First-principles data

Ba2Mg17 (space group R-3m) by DFT-r2SCAN => reflectance (450 nm) 79 %, reflectance (550 nm) 79 %, reflectance (633 nm) 79 %, reflectance (650 nm) 79 %
Fe5Ni (space group Cmmm) by DFT-r2SCAN => reflectance (450 nm) 53 %, reflectance (550 nm) 55 %, reflectance (633 nm) 57 %, reflectance (650 nm) 58 %
SrYSb (space group I4/mmm) by r2SCAN+rVV10 => reflectance (450 nm) 39 %, reflectance (550 nm) 33 %, reflectance (633 nm) 25 %, reflectance (650 nm) 25 %
FeCo2Ir (space group P4/mmm) by DFT-r2SCAN => reflectance (450 nm) 56 %, reflectance (550 nm) 53 %, reflectance (633 nm) 59 %, reflectance (650 nm) 59 %
Ta6AlGe (space group Pm-3) by DFT-r2SCAN => reflectance (450 nm) 55 %, reflectance (550 nm) 57 %, reflectance (633 nm) 56 %, reflectance (650 nm) 56 %
SrCaY2S4 (space group P2/m) by DFT-r2SCAN => reflectance (450 nm) 5 %, reflectance (550 nm) 11 %, reflectance (633 nm) 53 %, reflectance (650 nm) 59 %
La4Au5Ge2 (space group P2/m) by DFT-r2SCAN => reflectance (450 nm) 44 %, reflectance (550 nm) 51 %, reflectance (633 nm) 54 %, reflectance (650 nm) 55 %
Sr2Ir3PtGe4 (space group P-4m2) by DFT-r2SCAN => reflectance (450 nm) 48 %, reflectance (550 nm) 52 %, reflectance (633 nm) 59 %, reflectance (650 nm) 62 %
BaCu8As4 (space group I4/m) by DFT-r2SCAN => reflectance (450 nm) 45 %, reflectance (550 nm) 44 %, reflectance (633 nm) 42 %, reflectance (650 nm) 42 %
V4W (space group R-3m) by DFT-r2SCAN => reflectance (450 nm) 53 %, reflectance (550 nm) 54 %, reflectance (633 nm) 55 %, reflectance (650 nm) 55 %
Y2Al3Ge2 (space group C2/m) by DFT-r2SCAN => reflectance (450 nm) 60 %, reflectance (550 nm) 57 %, reflectance (633 nm) 57 %, reflectance (650 nm) 57 %
Y4AgTeSe2 (space group P2/m) by r2SCAN+rVV10 => reflectance (450 nm) 27 %, reflectance (550 nm) 43 %, reflectance (633 nm) 46 %, reflectance (650 nm) 47 %
La6P3TeS2 (space group C2/m) by r2SCAN+rVV10 => reflectance (450 nm) 27 %, reflectance (550 nm) 23 %, reflectance (633 nm) 15 %, reflectance (650 nm) 13 %
Hf9InAl2 (space group P4/mmm) by DFT-r2SCAN => reflectance (450 nm) 55 %, reflectance (550 nm) 60 %, reflectance (633 nm) 60 %, reflectance (650 nm) 59 %
BaIr2Ga2B (space group P4/mmm) by DFT-r2SCAN => reflectance (450 nm) 41 %, reflectance (550 nm) 45 %, reflectance (633 nm) 46 %, reflectance (650 nm) 46 %
La2PtCuAs2O2 (space group P-4m2) by DFT-r2SCAN => reflectance (450 nm) 36 %, reflectance (550 nm) 29 %, reflectance (633 nm) 17 %, reflectance (650 nm) 15 %